orthorhombic CdMnTe2 (space group Cmmm), -1% biaxial strain in the (100) plane | CHGNet 0.3.0 (machine-learned potential) | volume: 26.9 Å^3/atom
Pb2ZrHfO6 (space group Cm) | GGA-PBE | minimum optical phonon frequency ω_min at the Γ point (imaginary modes negative): 30.42 1/cm | mean electronic dielectric constant ε∞: 5.820 | n∞ (orientational average): 2.412